First-principles data

HfGe$_{2}$ in Cmcm, face: (0 1 0), rich: Ge / DFT (r2SCAN) / surface energy of the most stable (010) termination in the Ge-rich limit 1.06 J/m2 / Φ of the (010) surface (lowest-energy termination, Ge-rich limit) 5.16 eV